Simulation summary

| crystal | case | method | remark | result |
|---|---|---|---|---|
| aqueous conversion of [TiF3(H2O)3] (octahedral, doublet) to [TiF3(H2O)2] (trigonal bipyramidal, doublet) | any H2O consumed or released counted as liquid water | PBE0-D3(BJ)/SMD//B3LYP-D4 with no outer waters | not checked against measurements | standard-state Gibbs free energy change (25 °C) 11.2 kJ mol⁻¹ |
| amorphous In-Ga-Zn-O (In:Ga:Zn = 3:2:1) | In atom (bonded to 6 O; 3.79 Å from the defect) at an O vacancy (charge 0; the missing O was bonded to 2 In and 1 Zn; nearest metals In at 1.6 Å, In at 2.3 Å, Ga at 2.8 Å, Zn at 2.9 Å and Ga at 3.4 Å) | HSE06 on r²SCAN geometries | such values missed their lab check, which had only other elements; a learned potential made the glass | C_Q (e²qQ/h) of ¹¹⁵In -215 MHz |